FePtPdNi5 [No. 123] by DFT (r2SCAN) → a 3.696 Å, length of lattice vector c 7.001 Å, theoretical density 11.30 g/cm³, mean nearest-neighbour distance 2.499 Å
ZrSnO4 [No. 119], +2.4% biaxial strain in the (001) plane, other dimensions held by PET-OMat-S (machine-learned potential) → lowest Γ-point phonon frequency excluding acoustic modes (imaginary reported as negative) 127.2 cm^-1